formula, symmetry, theory, E_f [eV atom⁻¹]
YInN2, P4/mmm, r²SCAN, -0.91